[PBE] PbSi2 in P-6m2, hexagonal: mass per unit volume = 5.427 g/cm^3, mean distance to the closest neighbouring atom = 2.483 Å, lattice constant a = 4.201 Å, cell parameter along the c axis = 21.09 Å, mean separation ⟨d⟩ between silicon and its 4 closest neighbors = 2.548 Å
[PBE+D3(BJ)] S6Sn2Ti in C2/m, monoclinic, two-dimensional crystal, thickness 1 layer: cleavage energy E_cl = 0.36 J/m²
[PBEsol] (11-20)-oriented HfMoN2 surface in P-6m2, hexagonal, 7.4 Å slab: density of electronic states g(E) within roughly 0.2 eV on either side of the Fermi level = 0.666 states/eV per atom
[r2SCAN] Ti2NbMoN4 in P-3m1, neutral N vacancy (next to 3 Nb and 3 Ti), 32-atom cell: average displacement of first-nearest-neighbor atoms away from the defect site = 0.067 Å, greatest distance moved by any host atom = 0.130 Å